The (100) surface of Ga2AlNAs2 (space group I-4m2) (3.7 Å film) was studied in DFT (PBEsol), where its surface energy equals 0.55 J/m^2.
Within PBE+D3(BJ), MoPI (space group P63mc) is found to have a C33 of 151.3 GPa and a C44 of 44.80 GPa.
Within DFT (PBEsol), a substitutional Bi impurity at the Ge site in beta-Ge3N4 (1 in 12) is found to have a unit-cell edge length a of 8.111 angstrom, a cell length c of 3.148 angstrom, an average distance from the dopant site to its 4 nearest neighbors of 2.146 angstrom and a relative change in volume per atom of 3.217 %.
Within DFT (PBEsol), the (010) surface of Ge4Si3C (space group Cm) (9.4 Å film) is found to have a ⟨dNN⟩ of 2.166 angstrom, a film thickness (nucleus to nucleus) of 8.454 angstrom and a minimum atomic pair distance r_min of 1.804 angstrom.